First-principles data

Calculations on the reaction HF(g) → HF(surface, split or whole) on originally adsorbate-free (101) facet of anatase TiO₂ after an uptake of 2.6 HF per nm² (1.16 nm² cell) with r²SCAN+rVV10 (remark: not checked against measurements) yield a mean ΔE_rxn from zero up to this coverage of -1.36 eV and a mean energy change of the reaction on going from 1.7 nm⁻² to this coverage of -1.38 eV.
With HSE06//r²SCAN+rVV10, we obtain for the reaction O(surface) + 2 HF(g) → 2 F(surface) + H2O(g) on initially bare amorphous HfO2, after replacing 5.0 O per nm² by 2 F each (1.20 nm² cell) (remark: not checked against measurements; a rebuilt layer, which a real surface needn't reach; one patch of a glass that a learned potential made) a mean ΔE_rxn from zero up to this coverage of -1.92 eV and a mean energy change of the reaction on going from 2.5 nm⁻² to this coverage of -1.57 eV.
Calculations on the reaction 1/2 H2(g) → H(surface) on H/Ru(0001) with 15.9 H atoms nm⁻² adsorbed on the originally clean surface (0.76 nm² cell) with r²SCAN+rVV10 (remark: this method missed its lab check) yield a mean ΔE_rxn from zero up to this coverage of -0.66 eV and a mean energy change of the reaction on going from 11.9 nm⁻² to this coverage of -0.62 eV.
With RPBE//r²SCAN+rVV10, we obtain for the reaction HF(g) → HF(surface, split or whole) on initially bare Si(100), with buckled dimers (p(2×2)), after adsorbing 5.1 HF per nm² (1.18 nm² cell) (remark: r2SCAN+rVV10 missed its lab check on metals; a rebuilt layer, which a real surface needn't reach) a mean ΔE_rxn from zero up to this coverage of -2.08 eV and a mean energy change of the reaction on going from 3.4 nm⁻² to this coverage of -1.03 eV.
With rev-vdW-DF2//r²SCAN+rVV10, we obtain for the reaction 1/2 Cl2(g) → Cl(surface) on initially bare Ag(100), after adsorbing 0.8 Cl per nm² (1.33 nm² cell) (remark: r2SCAN+rVV10 missed its lab check) a mean ΔE_rxn from zero up to this coverage of -1.78 eV.
With r²SCAN+rVV10, we obtain for the reaction H(g) → H(surface) on H/β-Ga₂O₃(010) (reconstructed, no other adsorbates, H coverage 10.2 nm⁻²) (1.37 nm² cell) (remark: not checked against measurements; a rebuilt layer, which a real surface needn't reach) a mean ΔE_rxn from zero up to this coverage of -2.92 eV.
With r²SCAN+rVV10, we obtain for the reaction 1/2 I2(g) → I(surface) on initially bare Cu(111), after adsorbing 4.6 I per nm² (0.66 nm² cell) (remark: this method missed its lab check) a mean ΔE_rxn from zero up to this coverage of -2.07 eV and a mean energy change of the reaction on going from 1.5 nm⁻² to this coverage of -2.08 eV.
Calculations on the reaction F(g) → F(surface) on F/Al(110) with 1.1 F atoms nm⁻² adsorbed on the originally clean surface (0.90 nm² cell) with rev-vdW-DF2//r²SCAN+rVV10 (remark: r2SCAN+rVV10 missed its lab check) yield a mean ΔE_rxn from zero up to this coverage of -5.52 eV.
Calculations on the reaction 1/2 Cl2(g) → Cl(surface) on Cl adsorbed on clean cubic TaN(100), coverage 5.2 nm⁻² (0.77 nm² cell) with RPBE//r²SCAN+rVV10 (remark: not checked against measurements; r2SCAN+rVV10's magnetism here may be an artefact; the starting surface has a lower form) yield a mean ΔE_rxn from zero up to this coverage of -2.32 eV and a mean energy change of the reaction on going from 2.6 nm⁻² to this coverage of -2.19 eV.
With RPBE//r²SCAN+rVV10, we obtain for the reaction 1/2 Br2(g) → Br(surface) on initially bare Mo(110), after adsorbing 7.2 Br per nm² (0.84 nm² cell) (remark: r2SCAN+rVV10 missed its lab check) a mean ΔE_rxn from zero up to this coverage of -2.07 eV and a mean energy change of the reaction on going from 4.8 nm⁻² to this coverage of -1.59 eV.
With r²SCAN+rVV10, we obtain for the reaction S(g) → S(surface) on initially clean RuAl(110) after adsorption of 4.0 S atoms per nm² (1.00 nm² cell) (remark: this method missed its lab check; r2SCAN+rVV10's magnetism here may be an artefact) a mean ΔE_rxn from zero up to this coverage of -5.62 eV.
With RPBE//r²SCAN+rVV10, we obtain for the reaction 1/2 F2(g) → F(surface) on initially bare AlN(10-10), after adsorbing 2.2 F per nm² (0.93 nm² cell) (remark: not checked against measurements) a mean ΔE_rxn from zero up to this coverage of -3.53 eV.